Computed values

* h-boron nitride, complex of a B antisite on the N site and a Mg atom occupying a B lattice site (BN–MgB), at the measured lattice, charge +2, spin 1/2, about Cs symmetry, nucleus: B with 2 N at 1.42 to 1.48 Å, 2.9 Å from the atom with the most spin, mean of 2 alike: HSE (remark: in a test radical the isotropic part was over 25% off the all-electron value) isotropic component of the boron-11 hyperfine interaction -0.15 MHz, ¹¹B anisotropic hyperfine constant b (A∥ = a + 2b) 4.97 MHz